Calculated properties

PBEsol run on Sr2FeO3Cl in P4/nmm (remark: doubtful) finished: near-Fermi-level density of states (DOS, window half-width ≈ 0.4 eV) = 0.281 states/eV per atom, spin polarization near the Fermi level = -57.49 %
PBEsol run on Ti2TaNi2Al11 in P4mm, +3% biaxial strain in the (100) plane, other dimensions held finished: near-Fermi-level density of states (DOS, window half-width ≈ 0.4 eV) = 0.429 states/eV per atom
PBE run on Co2NiSi6 in C2/m, Immm order finished: near-Fermi-level density of states (DOS, window half-width ≈ 0.4 eV) = 0.232 states/eV per atom
LDA run on intermetallic Ru2TiAl3 in Pmmm, in the Ru2CoAl3 lattice finished: near-Fermi-level density of states (DOS, window half-width ≈ 0.4 eV) = 0.571 states/eV per atom
WC run on titanium niobium vanadium oxide (Ti2NbVO8) in Immm finished: near-Fermi-level density of states (DOS, window half-width ≈ 0.4 eV) = 0.358 states/eV per atom, spin polarization near the Fermi level = 72.73 %, maximum local spin moment = 1.304 μ_B
PBE run on C14 Laves phase TaFe2 finished: near-Fermi-level density of states (DOS, window half-width ≈ 0.4 eV) = 1.295 states/eV per atom, spin polarization near the Fermi level = -10.39 %, maximum local spin moment = 1.387 μ_B
WC run on titanium tantalum vanadium carbide (Ti4Ta3VC8) in C2/m (remark: doubtful: the average over energy may be far from the value at the Fermi level itself, and can even change the other way) finished: near-Fermi-level density of states (DOS, window half-width ≈ 0.4 eV) = 0.347 states/eV per atom
GFN1-xTB (tight binding) run on TaMo3S8 in Pmm2, -2.4% uniaxial strain along [001] (remark: doubtful: it relaxed to a cell whose proportions differ from the given one's by over 8%) finished: near-Fermi-level density of states (DOS, window half-width ≈ 0.4 eV) = 0.297 states/eV per atom, E(ε) − E(0) = 4.814 meV per atom, applied uniaxial stress (σ > 0 for tension) = -3.696 GPa
PBEsol run on barium nickel germanide (Ba2Ni5Ge4) in C2/m, biaxially strained by -1.6% in the (010) plane finished: near-Fermi-level density of states (DOS, window half-width ≈ 0.4 eV) = 0.585 states/eV per atom, E(ε) − E(0) = 4.843 meV per atom, ⟨σ∥⟩ (tension positive) = -2.685 GPa
LAK run on Li2Fe2PAs in P4mm, no spin finished: near-Fermi-level density of states (DOS, window half-width ≈ 0.4 eV) = 0.476 states/eV per atom
PBEsol run on titanium ruthenium oxide (TiRuO4) in P-421m, biaxially strained by -0.5% in the (100) plane finished: near-Fermi-level density of states (DOS, window half-width ≈ 0.4 eV) = 0.486 states/eV per atom, E(ε) − E(0) = 0.388 meV per atom, ⟨σ∥⟩ (tension positive) = -1.077 GPa
r²SCAN run on Pb3HfNb2O9 in Cmmm, +1% biaxial strain in the (001) plane, other dimensions held finished: near-Fermi-level density of states (DOS, window half-width ≈ 0.4 eV) = 0.310 states/eV per atom, E(ε) − E(0) = 3.423 meV per atom, ⟨σ∥⟩ (tension positive) = 4.252 GPa
PBEsol run on RhBi2 in P21/c, +3% biaxial strain in the (001) plane, other dimensions held finished: near-Fermi-level density of states (DOS, window half-width ≈ 0.4 eV) = 0.420 states/eV per atom, E(ε) − E(0) = 29.54 meV per atom, ⟨σ∥⟩ (tension positive) = 6.091 GPa
LDA run on indium(III) arsenide in Cmcm finished: near-Fermi-level density of states (DOS, window half-width ≈ 0.4 eV) = 0.389 states/eV per atom
LAK run on hafnium tantalum carbide (HfTa2C3) in P21/m finished: near-Fermi-level density of states (DOS, window half-width ≈ 0.4 eV) = 0.251 states/eV per atom
r²SCAN run on aluminum oxide (Al3O4) in Imma, at a pressure of 6 GPa finished: near-Fermi-level density of states (DOS, window half-width ≈ 0.4 eV) = 0.178 states/eV per atom